First-principles data

## TiFe3Al2 in P4/mmm
DFT-PBEsol results
elastic tensor component C$_{13}$: 134.2 GPa
elastic tensor component C$_{33}$: 311.9 GPa
elastic tensor component C$_{44}$: 113.0 GPa
highest spin magnetic moment among all atomic sites: 0.949 μ_B
Poisson's ratio from the Hill-averaged bulk and shear moduli: 0.266
polycrystalline longitudinal sound velocity: 7.302 km/s

## Y$_2$Pt$_3$NiGe$_4$ in C222, aluminum-on-germanium substitution (AlGe) (site 2 of 3), 1 out of 12
TM results
average DOS within approximately ±0.4 eV of the Fermi level: 0.536 states/eV per atom

## RuRh$_4$Al$_5$ in P4/mmm
DFT (r2SCAN) results
atomic volume: 13.2 Å3/atom

## Zr4AuGe in P4/mcc
hybrid DFT (HSE06) results
calculated VBM–CBM gap: 0.00 eV

## GaI2 in C2/m, neutral Ga-on-I antisite (2-fold site), 24-atom cell
HSE06+D3(BJ) results
calculated largest eigenvalue gap in the neighborhood of the Fermi level: 1.130 eV
calculated HOMO-LUMO energy gap ΔE$_{HL}$: 1.130 eV

## Ti$_5$NiGa$_4$ in P4/mmm
DFT-PBEsol results
atomic volume: 14.6 Å3/atom

## Mg$_2$Zn$_3$O$_5$ in C2
hybrid DFT (HSE06) results
formation energy from the elements: -2.00 eV per atom

## FeCo5 in P-62m, (10-10) surface, 11.1 Å film
DFT (LDA) results
net magnetization: 1.74 μB/atom